Calculated properties

According to DFT-PBE, CeZrCSe (space group No. 186) has a bulk modulus of 118 GPa.
At the a study of an altermagnet's splitting in HSE06 (with r²SCAN+U's k-mesh correction) level, CrMoF6 (space group P21/c) (remark: from a coarse k-mesh) shows a mean altermagnetic splitting in HSE06 of 0.010 eV.
At the r²SCAN+rVV10 level, TiCCl₅F₃ (space group No. 2) shows a density of 2.30 g/cm³ and a cohesive energy of 3.89 eV/atom.
According to DFT-PBE, Cs₄SrV₂O₈ (space group No. 166) has a density of 3.81 g/cm³, an energy above competing phases of -42 meV/atom and a cohesive energy of 5.08 eV/atom.
According to DFT-r2SCAN, Na2Tl2Pb (space group P41212) has a density of 7.35 g/cm³, an energy above competing phases of 48 meV/atom, a cohesive energy of 1.96 eV/atom and a states at Fermi level of 0.15 per eV per atom.
According to DFT-r2SCAN, CuAlGeS₄ (space group No. 82) has a net magnetic moment of 0.00 μB/atom.
According to DFT-PBE, ScTi₂Co (space group No. 63) has a volume of 17.1 Å³/atom.
At the DFT-PBE level, BeAlB (space group P-62m) shows a volume of 9.2 Å³/atom.
According to DFT-r2SCAN, RbMn₂CuP₂ (space group No. 139) has a net magnetic moment of 0.00 μB/atom.
Measurements on VO2 (phase not stated) find a band gap of 0.6 eV (approximate value). According to PBEsol+DMFT at 600 K with a fixed double counting, paramagnetic, vanadium dioxide (space group No. 14) (double counting: fixed, kelvin: 600) has a paramagnet's gap by DMFT of 0.0 eV, a mass enhancement by DMFT of 2.4, an electronic heat capacity coefficient γ by DMFT, per formula unit of 24.9 mJ/(mol K²), a paramagnet's largest lasting local moment along one axis by DMFT of 1.0 μB and a largest instantaneous local moment along one axis by DMFT of 1.71 μB.
At the r²SCAN+rVV10 level, Hf₃InN (space group No. 221) shows a volume of 17.5 Å³/atom.
At the DFT-r2SCAN level, ZrMnNi₄ (space group No. 216) shows a formation energy of -0.40 eV/atom.